{"compound": "Na2TiO3", "space_group": "#70", "method": "the Bethe-Salpeter equation (on r2SCAN's bands, from G0W0's gap)", "calculated lowest dipole-allowed excitonic transition energy (using the G_0W_0 gap) [eV]": 4.21}
{"compound": "YSn4O(PO4)3", "space_group": "#173", "system": "gap: G0W0", "method": "the Bethe-Salpeter equation (on r2SCAN's bands, from G0W0's gap)", "calculated lowest dipole-allowed excitonic transition energy (using the G_0W_0 gap) [eV]": 4.72}
{"compound": "KBa4B3P6", "space_group": "#229", "system": "gap: G0W0", "method": "the Bethe-Salpeter equation (on r2SCAN's bands, from G0W0's gap)", "calculated lowest dipole-allowed excitonic transition energy (using the G_0W_0 gap) [eV]": 2.55}
{"compound": "Ba2WO3F4", "space_group": "Cc", "system": "gap: G0W0", "method": "the Bethe-Salpeter equation (on r2SCAN's bands, from G0W0's gap)", "calculated lowest dipole-allowed excitonic transition energy (using the G_0W_0 gap) [eV]": 5.06}